Task: estimate the r2SCAN result for YPd2Si2 (I4/mmm).
Answer: spectral reflectance R(λ) at 450 nm 41 %, spectral reflectance R(λ) at 550 nm 50 %, spectral reflectance R(λ) at 633 nm 59 % and spectral reflectance R(λ) at 650 nm 59 %